Calculated properties

## K2AuScCl6 (#225)
PET-OMat-S (machine-learned potential) results
formation energy per atom: -1.76 eV atom⁻¹

## indium niobate (#65)
GGA-PBEsol results
formation energy per atom: -2.30 eV atom⁻¹

## SrNiMnAs2 (#119)
optB88-vdW results
remark: doubtful: it includes the strain energy of another functional's geometry
formation energy per atom: -0.64 eV atom⁻¹

## KLaZr2O6 (#123)
LDA results
remark: doubtful: it includes the strain energy of another functional's geometry
formation energy per atom: -3.56 eV atom⁻¹

## NaLi5Sb2 (P3m1)
PET-OMat-S+D3(BJ) (machine-learned potential) results
formation energy per atom: -0.61 eV atom⁻¹

## In6AlP5As2 (#107)
r²SCAN results
formation energy per atom: -0.12 eV atom⁻¹

## LiLuCr3O8 (#156)
PBE+U results
formation energy per atom: -2.47 eV atom⁻¹

## Mo4SSe5Te2 (#6)
revTPSS results
remark: doubtful: it includes the strain energy of another functional's geometry
formation energy per atom: -0.60 eV atom⁻¹

## Ga3O4 (#227)
GGA-PBE results
formation energy per atom: -1.58 eV atom⁻¹

## Co2ReCrO6 (#146)
PBE+U results
formation energy per atom: -1.73 eV atom⁻¹

## CsCu3HfSe4 (P-43m)
GGA-PBE results
remark: doubtful: it includes the strain energy of another functional's geometry
formation energy per atom: -0.54 eV atom⁻¹

## MgGeN2 (R3m)
BLYP results
formation energy per atom: -0.48 eV atom⁻¹

## ZnMnS2 (#156)
GGA-PBEsol results
remark: doubtful: it includes the strain energy of another functional's geometry
formation energy per atom: -0.58 eV atom⁻¹

## RuCo5Cu (#187)
GGA-PBE results
formation energy per atom: 0.11 eV atom⁻¹

## RuTi2 (#225)
r²SCAN results
remark: doubtful: it includes the strain energy of another functional's geometry
formation energy per atom: -0.13 eV atom⁻¹

## TaNbO5 (I4mm)
WC results
formation energy per atom: -2.71 eV atom⁻¹

## Al4NPAs2 (P-42m)
PET-OMat-S (machine-learned potential) results
formation energy per atom: -0.55 eV atom⁻¹

## Ag4VOsO6 (#5)
PBE+U results
formation energy per atom: -1.06 eV atom⁻¹

## GaAlO3 (#221)
LDA results
remark: doubtful: it includes the strain energy of another functional's geometry
formation energy per atom: -1.85 eV atom⁻¹

## Mn6Ga2CN (#123)
PET-OMat-S (machine-learned potential) results
formation energy per atom: -0.26 eV atom⁻¹

## WSeTe (#164), P-3m1 site ordering, fraction of unlike pairs = 14%
MACE-MPA-0 (machine-learned potential) results
remark: doubtful: it includes the strain energy of another functional's geometry
formation energy per atom: -0.31 eV atom⁻¹

## Ge3Si3N8 (#159)
GGA-PBE results
remark: doubtful: it includes the strain energy of another functional's geometry
formation energy per atom: -0.54 eV atom⁻¹

## Ti2S3Se (#156)
rev-vdW-DF2 results
formation energy per atom: -1.39 eV atom⁻¹

## HZO (#65)
GGA-PBE results
formation energy per atom: -3.41 eV atom⁻¹

## B1 indium nitride
GGA-PBEsol results
formation energy per atom: 0.17 eV atom⁻¹
experiment: InN (P63mc): formation enthalpy = -4.8 kcal/mol (298 K)

## IrCu3Al8 (#21)
GGA-PBE results
formation energy per atom: -0.29 eV atom⁻¹

## Sr2HfTiO6 (P4/mmm)
GGA-PBE results
formation energy per atom: -3.25 eV atom⁻¹

## cohenite (iron carbide)
PET-OMat-S (machine-learned potential) results
formation energy per atom: 0.02 eV atom⁻¹
experiment: formation enthalpy = 25.1 kJ/mol, or 0.065 eV/atom (298 K)

## Cd2CuGeO4 (#8)
GGA-PBE results
formation energy per atom: -0.85 eV atom⁻¹

## CsRbSn2Br6 (#123)
vdW-DF-cx results
remark: doubtful: it includes the strain energy of another functional's geometry
formation energy per atom: -1.52 eV atom⁻¹

## SnGePb14 (Amm2)
r²SCAN results
remark: doubtful: it includes the strain energy of another functional's geometry
formation energy per atom: 0.19 eV atom⁻¹

## D8₈ Mn5Si3
GGA-PBEsol results
remark: doubtful: it includes the strain energy of another functional's geometry
formation energy per atom: -0.38 eV atom⁻¹
experiment: formation enthalpy = -0.2603 eV/atom (298 K)